DFT results

Ni$_2$W, (110) slab, ≈11-Å-thick layer, film plane {111} in the underlying cubic frame, outermost Ni exchanged for Fe by HSE06 hybrid DFT -> density of states within about 0.2 eV of the Fermi level 0.453 states/eV per atom, spin polarisation near the Fermi level -13.39 %, largest spin moment on one atom 2.971 μB
Ca$_2$GaPt$_2$ (space group P$\bar{1}$, #2), lithium dopant on a gallium site (Li$_{Ga}$), 1/6 substitution by r2SCAN meta-GGA -> lattice constant a 5.645 Å, lattice constant b 5.674 Å, lattice constant c 7.814 Å, mean distance from the doped site to its 4 nearest neighbours 2.591 Å, change in volume per atom 0.284 %
MoTa (space group Pmmm, #47) by DFT (PBEsol) -> formation energy -0.16 eV per atom
AlFe$_3$ (space group Immm, #71) by DFT (PBEsol) -> bulk modulus 187 GPa [experiment: AlFe3 (Fm-3m): bulk modulus = 136 GPa (298 K, isothermal)]
(101) FePt$_5$Zn$_4$ surface (space group P4/mmm, #123), 11.1 Å thick by HSE06 hybrid DFT -> work function 4.24 eV
(110) HfN$_2$Nb surface (space group Pbcm, #57), 8.0 Å thick by BEEF-vdW -> work function 3.82 eV
ordered In$_{0.875}$Al$_{0.125}$P$_{0.25}$Sb$_{0.75}$ (space group Pm, #6), titanium dopant on an indium site (Ti$_{In}$) (site 3 of 7), 1/14 substitution by r²SCAN+D3(BJ) -> net spin moment of the cell 0.992 μB, largest spin moment on one atom 0.861 μB
As$_3$Ca$_2$La$_4$N$_2$ (space group I4/mmm, #139), neutral vacancy on the lanthanum sublattice (V$_{La}$), cell size N$_{atoms}$ = 33 by HISS -> density of states within about 0.4 eV of the Fermi level 0.008 states/eV per atom
BeMn$_8$Sn$_{15}$ (space group Imm2, #44) by DFT (PBEsol) -> density of states within about 0.4 eV of the Fermi level 0.606 states/eV per atom, spin polarisation near the Fermi level -25.56 %, largest spin moment on one atom 2.247 μB
(11$\bar{2}$0) AuBaO$_2$ surface (space group P6$_3$/mmc, #194), 6.3 Å thick by HSE06 hybrid DFT (remark: doubtful: a missing or small moment may come from starting with too little spin, or none) -> density of states within about 0.2 eV of the Fermi level 0.822 states/eV per atom
3R-CuGaO$_2$, mercury dopant on a gallium site (Hg$_{Ga}$), x_Hg = 14.3% by DSH (remark: doubtful) -> calculated gap between filled and empty levels 0.000 eV
(001) FrSnTe$_3$ surface (space group P$\bar{1}$, #2), 7.1 Å thick by HSEsol -> calculated smallest direct gap 0.864 eV
L12 TaRh3 (space group Pm-3m), Mg substituting for Ta, 1 in 8 by HSE06 hybrid DFT -> density of states within about 0.4 eV of the Fermi level 0.394 states/eV per atom
(10$\bar{1}$0) CoFe$_2$ surface (space group P$\bar{3}$m1, #164), 10.3 Å thick by PBEsol+DMFT -> largest lasting moment of a d shell in the paramagnet 2.626 μB, largest instantaneous moment of a d shell 2.816 μB
Te$_4$V (space group P4/nbm, #125), two-dimensional (2D) nanosheet, layer count 1 by r²SCAN+D3(BJ) -> density of states within about 0.2 eV of the Fermi level 0.155 states/eV per atom, largest spin moment on one atom 1.808 μB
(010) PdRh$_5$Y$_6$ surface (space group Cmmm, #65), 14.4 Å thick by PET-OMat-S (machine-learned potential) -> surface energy 1.15 J/m²
Ga$_4$Rh (space group P$\bar{4}$2$_1$c, #114) by PET-OMat-S (machine-learned potential) (remark: doubtful: the cell is unstable against strain in DFT) -> elastic constant C11 78.19 GPa, elastic constant C12 90.49 GPa, elastic constant C13 42.20 GPa, elastic constant C33 186.9 GPa, elastic constant C44 23.39 GPa
AgCu6 (space group R-3), (11-20) surface, 10.2 Å film by r2SCAN meta-GGA -> surface energy 1.61 J/m²
AlBNP (space group P3m1, #156) by r2SCAN meta-GGA -> volume 11.4 Å³ per atom
C$_3$GeSi$_3$Sn (space group Amm2, #38) by HSE06 hybrid DFT -> density of states within about 0.4 eV of the Fermi level 0.054 states/eV per atom
NbTi (space group P4/nmm, #129) by DFT-LDA -> density of states within about 0.2 eV of the Fermi level 1.755 states/eV per atom, mean Fermi velocity 3.174 10⁵ m/s
S$_4$V$_3$ (space group P6$_3$/m, #176), iodine dopant on a sulfur site (I$_{S}$) (4-fold site), 1/16 substitution by HSE06 hybrid DFT (remark: doubtful: the cell isn't fully relaxed) -> density of states within about 0.4 eV of the Fermi level 0.178 states/eV per atom
elpasolite Cs2NaLaBr6 (space group Fm-3m) by PBEsol+D3(BJ) -> calculated band gap 4.23 eV
AgW$_3$ (space group Pm$\bar{3}$m, #221) by DFT-LDA -> density of states within about 0.4 eV of the Fermi level 0.566 states/eV per atom
La4YCu5 (space group P4/mmm), (110) surface, 5.0 Å film by r²SCAN+SOC (remark: doubtful: it includes the strain energy of another functional's geometry) -> surface energy 0.85 J/m²
Br$_4$Cl$_2$MnTl$_2$ (space group I4/mmm, #139) by r2SCAN meta-GGA (remark: doubtful) -> hole mass (harmonic mean over directions) 1.062 m_e
N$_6$Sc$_5$Y (space group P4/mmm, #123), lead dopant on a scandium site (Pb$_{Sc}$) (site 2 of 3), 1/20 substitution by DFT (PBEsol) -> calculated gap between filled and empty levels 0.000 eV
(001) F$_6$MoNa surface (space group Fm$\bar{3}$m, #225), 8.3 Å thick by SCAN+rVV10 (remark: doubtful: it includes the strain energy of another functional's geometry) -> surface energy 0.04 J/m²
AgInHfS3 (space group Cmcm), (010) surface, 22.5 Å film by rMS-RPBEl -> electron affinity 4.29 eV
ordered Sc$_3$AsTe$_{1.5}$Se$_{0.5}$ (space group C2/m, #12), neutral vacancy on the scandium sublattice (V$_{Sc}$) (next to 1 As, 2 Se and 3 Te), cell size N$_{atoms}$ = 36 by HSEsol -> density of states within about 0.4 eV of the Fermi level 0.367 states/eV per atom
Ga$_3$In$_4$SeTe$_6$ (space group P$\bar{1}$, #2) by SOGGA -> volume 25.9 Å³ per atom
cotunnite-type Cl$_2$Eu by HSE06 hybrid DFT -> calculated widest gap near the Fermi level 3.269 eV, calculated gap between filled and empty levels 3.269 eV, largest spin moment on one atom 6.936 μB